Simulation summary

## single Ru adatom on Si(100)-(2×1):Cl (1 Cl per Si dimer atom), including any reaction with the surface
rev-vdW-DF2 results
remark: the same calculation in r2SCAN+rVV10 missed its lab check; an atom lies within the surface; it reacts with the surface, and a lower structure may well be missing
adsorption energy relative to the isolated gas-phase atom (positive = exothermic): 4.86 eV

## single Cu adatom on hydroxylated α-Al2O3(0001), with 15.3 bridging OH per nm², unreacted with the surface
rev-vdW-DF2 results
remark: the same calculation in r2SCAN+rVV10 missed its lab check
adsorption energy relative to the isolated gas-phase atom (positive = exothermic): 0.85 eV

## isolated Mo adatom on Cu(111), unreacted with the surface
RPBE results
remark: the same calculation in r2SCAN+rVV10 missed its lab check
adsorption energy relative to the isolated gas-phase atom (positive = exothermic): 2.03 eV

## isolated Mo atom adsorbed on the basal plane of single-layer 1T-SnS2, unreacted with the surface
PBEsol results
remark: the same calculation in r2SCAN+rVV10 missed its lab check
adsorption energy relative to the isolated gas-phase atom (positive = exothermic): 5.00 eV